First-principles data

| compound | symmetry | method | result |
|---|---|---|---|
| CrB-type ThPt | - | r²SCAN | plasma frequency 5.05 eV; rms Fermi velocity 6.23 ×10⁵ m/s; resistivity times mean free path 12.8 ×10⁻¹⁶ Ω m²; lowest plasma frequency 4.64 eV; highest plasma frequency 5.28 eV; resistivity times mean free path along best axis 11.8 ×10⁻¹⁶ Ω m² |
| LaP$_{6}$N$_{12}$H$_{4}$ | #39 | r²SCAN | mean electron mass 3.20 m_e |